crystal & symmetry & case & method & optical absorption of the free-standing film at λ = 589 nm [%] & optical absorption of the free-standing film at λ = 193 nm [%] \\
\hline
LiCaSb & Pnma & (001) surface, 8.2 Å film & HSE06 & 8.252 & 10.27 \\
ScAgSn & P-6m2 & (11-20) surface, 9.3 Å film & PBEsol & 17.21 & 10.03 \\